Q: What does r2SCAN+U give for Na2CaCoO4 in I-4?
A: The mean Bader effective charge QB of Na is 0.87 e, the mean Bader effective charge QB of Ca is 1.58 e, the mean Bader effective charge QB of Co is 1.54 e and the mean Bader effective charge QB of O is -1.22 e.